DFT results

[r2SCAN+rVV10] rhombohedral RbHoO2(0001)/cubic K2PtCl6(111) stack: work of separation = 0.47 J/m², shortest distance across = 3.39 Å, interface dipole = -3.59 eV
[r2SCAN+rVV10] P-3m1 TiTe2(0001) on P4/mmm TaRu(110): work of separation = 1.81 J/m², shortest distance across = 2.60 Å, contact potential = 0.28 eV
[r2SCAN+rVV10] F-43m InSb(110) on I-42d AgInTe2(110): work of separation = 0.92 J/m², shortest distance across = 2.69 Å, interface dipole = -0.26 eV
[r2SCAN+rVV10] B27-TiB(001)/rhombohedral Tl2O(0001) stack (remark: this method failed a lab check: work of separation): work of separation = 1.25 J/m²
[r2SCAN+rVV10] tetragonal BaSrTi2O6(100) [perovskite (110)]/orthorhombic Sc2Te3(001) stack: work of separation = 1.20 J/m², shortest distance across = 1.89 Å, interface dipole = -0.52 eV
[r2SCAN+rVV10] I4/mmm In(001) on P-4m2 HgCdTe2(001) [zincblende (100)] (remark: this method failed a lab check: work of separation): work of separation = 0.42 J/m²
[r2SCAN+rVV10] cubic TaN(100)/tetragonal SrHBr(001) stack (remark: this method failed a lab check: work of separation): work of separation = 0.12 J/m²
[r2SCAN+rVV10] C2/c Y2MoO6(100) on P63mc GaN(11-20): work of separation = 2.20 J/m², shortest distance across = 1.85 Å, interface dipole = -0.64 eV